According to r2SCAN meta-GGA, Mn2Co [I4/mmm] has a quadrupole coupling size (Co) of 16.1 MHz and a highest NQR line (Co) of 3.45 MHz.